First-principles data

1. L12 PtNi3 in Pm-3m, (311) surface, 5.4 Å film: PET-OMat-S (machine-learned potential) γ_surf 2.25 J/m²
2. PtSbSe in P213, (001) surface, 6.3 Å film: SOGGA (remark: doubtful: it includes the strain energy of another functional's geometry) γ_surf 0.72 J/m²
3. (010)-oriented Ti3Nb surface in Amm2, slab thickness = 4.7 Å: vdW-DF-cx (remark: doubtful: it includes the strain energy of another functional's geometry) γ_surf 2.25 J/m²
4. (11-20)-oriented Pb3Sn2Se4Te surface in R3m, slab thickness = 6.5 Å: r2SCAN γ_surf 0.39 J/m²
5. (110)-oriented Pt3Si surface in C2/m, slab thickness = 9.1 Å: HSE06 (remark: doubtful: it includes the strain energy of another functional's geometry) γ_surf 1.60 J/m²
6. (100)-oriented Y2RhAl4Ge2 surface in I4/mmm, slab thickness = 8.3 Å: r2SCAN γ_surf 1.39 J/m²
7. Ba4CaZn in P4/mmm, (110) surface, 8.7 Å film: PBEsol γ_surf 0.39 J/m²
8. (110)-oriented HfZrRuCo surface in F-43m, slab thickness = 4.5 Å: PET-OMat-S (machine-learned potential) γ_surf 1.65 J/m²
9. (010)-oriented MgMnF4 surface in C2/c, slab thickness = 10.8 Å: PET-OMat-S (machine-learned potential) γ_surf 0.36 J/m²
10. (110)-oriented CsKAgSb surface in Ama2, slab thickness = 7.7 Å: HSE06 (remark: doubtful: it includes the strain energy of another functional's geometry) γ_surf 0.40 J/m²
11. Ag2Cr2TiSe6 in P-31m, (10-11) surface, 8.3 Å film: r2SCAN (remark: doubtful: it includes the strain energy of another functional's geometry) γ_surf 0.58 J/m²
12. (101)-oriented Ti4GeSi surface in P4/mcc, slab thickness = 9.6 Å: HSE06 (remark: doubtful: it includes the strain energy of another functional's geometry) γ_surf 2.18 J/m²